Q: What does TASK on r²SCAN+rVV10 geometries give for 2H-phase MoTe2 (P63/mmc) with 6.25% substitution of As for Te (dopant density 1.6×10²¹ cm⁻³) (bulk layered structure, periodically repeated neutral impurities, r2SCAN+rVV10 lattice of the pure host, spin-orbit coupling not included) (remark: not checked against measurements; its carriers are neither clearly free nor bound; the valence band edge is ill-defined)?
A: The theoretical mean energy of the in-gap impurity band above the valence band maximum is 0.07 eV, the theoretical lower edge of the in-gap impurity band relative to the VBM is -0.25 eV, the theoretical upper edge of the in-gap impurity band relative to the VBM is 0.46 eV, the electron occupancy of the impurity band in the bandgap is 50 %, the As site-projected character of the impurity band (IB) within the bandgap is 8 % and the projection of the in-gap impurity band onto the atoms adjacent to As is 51 %.